DFT results

We ran HSE06 on Bi substituting for Po in ThOPo (P4/nmm) (1 in 8) (remark: doubtful: it includes the strain energy of another functional's geometry) and found that its substitution energy E<sub>sub</sub> is 2.40 eV.

We ran r2SCAN on the (001) surface of Sc6Ru5Sn (Immm) (6.8 Å film) and found that its density of states within about 0.2 eV of the Fermi energy is 1.027 states/eV per atom.